DFT results

RbCsN3I (No. 90) / PET-MAD-S 1.6 (machine-learned potential) / shear modulus (Hill average): 9.07 GPa / Young's modulus (Hill average): 22.81 GPa / highest zone-centre vibration of the computed cell: 2121 cm⁻¹ / energy of mixing from Rb2N3I and Cs2N3I in the P4/mbm structure: 6.007 meV/atom / Poisson's ratio (Hill average): 0.257 / longitudinal speed of sound in a polycrystal: 2.722 km/s
Ta6AgPd3 (Amm2) / EAM (force field) / shear modulus (Hill average): 49.09 GPa / Young's modulus (Hill average): 133.4 GPa / Poisson's ratio (Hill average): 0.358 / longitudinal speed of sound in a polycrystal: 3.941 km/s / transverse speed of sound in a polycrystal: 1.852 km/s / elastic Debye temperature: 238.8 K
GeSi4C4Sn (No. 82) / DFT-PBEsol / shear modulus (Hill average): 122.1 GPa / Young's modulus (Hill average): 293.0 GPa / elastic constant C11: 296.0 GPa / elastic constant C12: 80.28 GPa / elastic constant C13: 107.3 GPa / elastic constant C33: 281.4 GPa
AlRuLa2O6 (No. 148) / MACE-MPA-0 (machine-learned potential) / shear modulus (Hill average): 53.63 GPa / Young's modulus (Hill average): 146.0 GPa / elastic constant C11: 254.3 GPa / elastic constant C12: 152.2 GPa / elastic constant C13: 132.5 GPa / elastic constant C33: 233.9 GPa
SnAuAg (No. 166) / PET-MAD-S 1.6 (machine-learned potential) / shear modulus (Hill average): 11.10 GPa / Young's modulus (Hill average): 31.48 GPa / energy relative to the F-43m structure: 38.52 meV/atom / Poisson's ratio (Hill average): 0.418 / longitudinal speed of sound in a polycrystal: 2.709 km/s / transverse speed of sound in a polycrystal: 1.014 km/s
B5P4Sb (No. 44) / PET-OMAD-S (machine-learned potential) / shear modulus (Hill average): 113.5 GPa / Young's modulus (Hill average): 270.9 GPa / Poisson's ratio (Hill average): 0.193 / Vickers hardness (empirical estimate): 17.14 GPa / longitudinal speed of sound in a polycrystal: 8.690 km/s / transverse speed of sound in a polycrystal: 5.360 km/s
RhYLi2O4 (No. 10) / DFT-PBEsol / shear modulus (Hill average): 51.61 GPa / Young's modulus (Hill average): 133.8 GPa / Poisson's ratio (Hill average): 0.296 / longitudinal speed of sound in a polycrystal: 5.745 km/s / transverse speed of sound in a polycrystal: 3.091 km/s
Ag8CaSr3 (No. 8) / SevenNet-l3i5 (machine-learned potential) / shear modulus (Hill average): 13.46 GPa / Young's modulus (Hill average): 36.61 GPa / highest zone-centre vibration of the computed cell: 135.3 cm⁻¹ / energy of mixing from CaAg2 and SrAg2 in the Imma structure: 4.565 meV/atom / Poisson's ratio (Hill average): 0.360 / longitudinal speed of sound in a polycrystal: 3.147 km/s
AlZnAsSe (No. 160) / SevenNet-0+D3(BJ) (machine-learned potential) / shear modulus (Hill average): 25.71 GPa / Young's modulus (Hill average): 68.42 GPa / elastic constant C11: 106.7 GPa / elastic constant C12: 49.77 GPa / elastic constant C13: 44.28 GPa / elastic constant C33: 116.5 GPa
Ti3PtZn2 (P4mm) / PET-OMat-S (machine-learned potential) / shear modulus (Hill average): 44.06 GPa / Young's modulus (Hill average): 118.0 GPa / elastic constant C11: 141.0 GPa / elastic constant C12: 120.4 GPa / elastic constant C13: 105.2 GPa / elastic constant C33: 157.2 GPa
Sn2Al3RuSc3 (No. 189) / MACE-MPA-0 (machine-learned potential) / shear modulus (Hill average): 45.76 GPa / Young's modulus (Hill average): 114.5 GPa / elastic constant C11: 124.5 GPa / elastic constant C12: 51.23 GPa / elastic constant C13: 51.19 GPa / elastic constant C33: 136.1 GPa
PbCuSr2Te4 (No. 10) / PET-OMat-S (machine-learned potential) / shear modulus (Hill average): 15.87 GPa / Young's modulus (Hill average): 40.60 GPa / Poisson's ratio (Hill average): 0.279 / longitudinal speed of sound in a polycrystal: 2.993 km/s / transverse speed of sound in a polycrystal: 1.656 km/s / elastic Debye temperature: 169.1 K